Calculated properties

* HfZrO4 (Pc), Co on Hf's site, polar orthorhombic phase, Hf and Zr in alternate (001) planes, charge -3, spin 1, about C1 symmetry, nucleus: O with 1 Zr at 2.01 Å, 1 Hf at 2.04 Å and 1 Co at 2.07 Å, 2.07 Å from the atom with the most spin: hybrid DFT (HSE06) isotropic hyperfine parameter a for ¹⁷O -11.5 MHz, anisotropic ¹⁷O hyperfine coupling constant b (A∥ = a + 2b) -1.52 MHz, ¹⁷O NQCC -1.66 MHz, EFG asymmetry (Vxx − Vyy)/Vzz 0.71, spin density integrated over the atom's Voronoi cell 0.009 electrons, s-orbital spin population in the atom's PAW sphere 0.002 electrons
* tetragonal STO, Pt substituting for Ti (Pt_{Ti}), charge -1, spin 1/2, about C1 symmetry, nucleus: O with 1 Ti at 1.92 Å, 1 Pt at 2.00 Å and 4 Sr at 2.62 to 2.90 Å, 2.0 Å from the atom with the most spin: DD-PBE0 on HSE06 geometries (remark: some of the distortion may be the host's own) isotropic hyperfine parameter a for ¹⁷O -12.1 MHz, anisotropic ¹⁷O hyperfine coupling constant b (A∥ = a + 2b) -1.84 MHz, ¹⁷O NQCC -5.98 MHz, spin density integrated over the atom's Voronoi cell 0.010 electrons
* theta-aluminum oxide (C2/m), Mg–Hf defect pair (Mg_{Al}–Hf_{Al}), charge +1, spin 1/2, on the Al site with 6 O at a mean 1.93 Å and the Al site with 6 O at a mean 1.93 Å, about C1 symmetry, nucleus: O with 3 Al at 1.76 to 1.89 Å, 2.93 Å from the atom with the most spin: PBEsol on HSE06 geometries (remark: HSE06, which gave the structure, may spread the hole too far) isotropic hyperfine parameter a for ¹⁷O -4.94 MHz, anisotropic ¹⁷O hyperfine coupling constant b (A∥ = a + 2b) -9.98 MHz, ¹⁷O NQCC 1.74 MHz, spin density integrated over the atom's Voronoi cell 0.062 electrons
* rutile germania (P42/mnm), Rh substituting for Ge (Rh_{Ge}), charge 0, spin 1/2, about D2h symmetry, nucleus: O with 2 Ge at 1.86 to 1.89 Å and 1 Rh at 1.95 Å, 1.95 Å from the atom with the most spin, mean of 4 alike: PBEsol on HSE06 geometries isotropic hyperfine parameter a for ¹⁷O -2.36 MHz, anisotropic ¹⁷O hyperfine coupling constant b (A∥ = a + 2b) -8.29 MHz, ¹⁷O NQCC 7.73 MHz, spin density integrated over the atom's Voronoi cell 0.048 electrons
* magnesium oxide, vacancy–Na defect pair (V_{Mg}–Na_{Mg}), charge +1, spin 2, about C2v symmetry, nucleus: O with 5 Mg at 2.12 to 2.23 Å, 2.91 Å from the atom with the most spin, mean of 2 alike: PBEsol on HSE06 geometries isotropic hyperfine parameter a for ¹⁷O -6.07 MHz, anisotropic ¹⁷O hyperfine coupling constant b (A∥ = a + 2b) -15.5 MHz, ¹⁷O NQCC -7.10 MHz, spin density integrated over the atom's Voronoi cell 0.494 electrons
* beta-Ga2O3 (C2/m), Fe on Ga's site next to interstitial Li, charge +1, spin 5/2, on the Ga site with 6 O at a mean 2.00 Å, about C1 symmetry, nucleus: O with 3 Ga at 1.87 to 2.08 Å and 1 Fe at 2.11 Å, 2.11 Å from the atom with the most spin: hybrid DFT (HSE06) isotropic hyperfine parameter a for ¹⁷O -9.87 MHz, anisotropic ¹⁷O hyperfine coupling constant b (A∥ = a + 2b) -2.82 MHz, ¹⁷O NQCC -2.54 MHz, EFG asymmetry (Vxx − Vyy)/Vzz 0.32, spin density integrated over the atom's Voronoi cell 0.078 electrons, s-orbital spin population in the atom's PAW sphere 0.006 electrons
* monoclinic HfO2 (P21/c), C on O's site next to interstitial Cu, charge 0, spin 1/2, on the O site with 4 Hf at a mean 2.20 Å, about C1 symmetry, nucleus: O with 3 Hf at 2.05 to 2.14 Å, 2.9 Å from the atom with the most spin: DD-PBE0 on HSE06 geometries isotropic hyperfine parameter a for ¹⁷O -8.45 MHz, anisotropic ¹⁷O hyperfine coupling constant b (A∥ = a + 2b) -4.08 MHz, ¹⁷O NQCC 0.78 MHz, spin density integrated over the atom's Voronoi cell 0.027 electrons
* monoclinic zirconium dioxide (P21/c), Mn substituting for Zr (Mn_{Zr}), charge -1, spin 2, about C1 symmetry, nucleus: O with 3 Zr at 2.07 to 2.13 Å, 2.78 Å from the atom with the most spin: r2SCAN on HSE06 geometries (remark: in a test radical the isotropic part was over 25% off the all-electron value) isotropic hyperfine parameter a for ¹⁷O -2.12 MHz, anisotropic ¹⁷O hyperfine coupling constant b (A∥ = a + 2b) -0.94 MHz